We ran SCAN+rVV10 on Mg₄HgPbSe₄Te₂ [Cm, no. 8] (-1.5% biaxial strain in the (010) plane) and found that its hole mass (harmonic mean over directions) is 1.247 m_e.

When InScZnO₄ [R3m, no. 160] is calculated with r²SCAN (remark: doubtful), the hole mass (harmonic mean over directions) is 1.933 m_e.